tetragonal Li-Pt-Cu compound LiPtCu$_6$ (No. 123) by r2SCAN meta-GGA → resistivity ρ at 300 K 4.0 μΩ-cm
tetragonal ordered PdCd$_{0.5}$Zn$_{0.5}$ (No. 123) by DFT (PBEsol) → resistivity ρ at 300 K 5.0 μΩ-cm
Heusler MgNi$_2$In by r2SCAN meta-GGA → resistivity ρ at 300 K 6.4 μΩ-cm
orthorhombic Li-Au-Bi compound LiAu$_2$Bi (No. 63) by r2SCAN meta-GGA → resistivity ρ at 300 K 21.5 μΩ-cm
tetragonal Zr-In compound ZrIn$_3$ (No. 139) by DFT (PBEsol) → resistivity ρ at 300 K 13.9 μΩ-cm
orthorhombic Rh-Pd-Be compound RhPdBe$_2$ (No. 65) by r2SCAN meta-GGA → resistivity ρ at 300 K 4.9 μΩ-cm
Heusler Au$_2$ZrIn (No. 225) by r2SCAN meta-GGA → resistivity ρ at 300 K 24.0 μΩ-cm
hexagonal protactinium lead carbide (Pa$_2$PbC) (No. 194) by DFT (PBEsol) → resistivity ρ at 300 K 20.4 μΩ-cm
tetragonal yttrium iridium hydride (Y$_2$IrH$_2$) (No. 139) by DFT (PBEsol) → resistivity ρ at 300 K 8.9 μΩ-cm
hexagonal actinium aluminum iodide (Ac$_2$Al$_2$I) (No. 194) by DFT (PBEsol) → resistivity ρ at 300 K 32.0 μΩ-cm
LiNiH2 (P4/mmm) by r2SCAN meta-GGA → resistivity ρ at 300 K 5.8 μΩ-cm
orthorhombic scandium molybdenum boride (ScMoB$_3$) (No. 63) by r2SCAN meta-GGA → resistivity ρ at 300 K 22.5 μΩ-cm
rhombohedral Y$_2$BiPo (No. 166) by r2SCAN meta-GGA → resistivity ρ at 300 K 30.9 μΩ-cm
tetragonal lanthanum ruthenium germanide (LaRuGe) (No. 129) by DFT (PBEsol) → resistivity ρ at 300 K 54.6 μΩ-cm
MnP-type RhSb by r2SCAN meta-GGA → resistivity ρ at 300 K 31.5 μΩ-cm
orthorhombic Sc$_3$SiS$_2$ (No. 71) by r2SCAN meta-GGA → resistivity ρ at 300 K 17.4 μΩ-cm
orthorhombic tantalum tungsten boride (TaWB$_2$) (No. 38) by DFT (PBEsol) → resistivity ρ at 300 K 12.8 μΩ-cm
hexagonal potassium copper phosphide (KCuP) (No. 187) by DFT (PBEsol) → resistivity ρ at 300 K 31.4 μΩ-cm
orthorhombic thorium aluminum silicide (Th$_3$Al$_3$Si) (No. 44) by DFT (PBEsol) → resistivity ρ at 300 K 44.4 μΩ-cm
hexagonal lanthanum copper bromide (La$_2$Cu$_2$Br) (No. 187) by DFT (PBEsol) → resistivity ρ at 300 K 90.9 μΩ-cm
NaRuAs (P4/nmm) by DFT (PBEsol) → resistivity ρ at 300 K 23.5 μΩ-cm
hexagonal ytterbium copper germanide (YbCuGe) (No. 194) by r2SCAN meta-GGA → resistivity ρ at 300 K 31.4 μΩ-cm
LaIr2Ge2 (I4/mmm) by r2SCAN meta-GGA → resistivity ρ at 300 K 18.1 μΩ-cm
ThRh2 (P63/mmc) by r2SCAN meta-GGA → resistivity ρ at 300 K 49.1 μΩ-cm